Crystal	Space group	Case	Functional	Remark	Surface energy γ [J/m2]
Ti2AgZn	P4/mmm	(110) surface, 6.0 Å film	PBE	doubtful: it includes the strain energy of another functional's geometry	1.55
FeCo2	P-3m1, No. 164	(0001) surface, 6.1 Å slab	PBE+D2	doubtful: it includes the strain energy of another functional's geometry	2.97
RuNiAl2	P4/mmm	(110) surface, 10.5 Å film	PBE	doubtful: it includes the strain energy of another functional's geometry	1.92
ZrCo6Ge6	P6/mmm	(10-11) surface, 3.8 Å film	PBE	-	1.41